First-principles data

| formula | space group | method | DOS within ~0.2 eV of EF [states/eV per atom] |
|---|---|---|---|
| Mg3Y3IrSi2 | P-62m | GAM | 0.521 |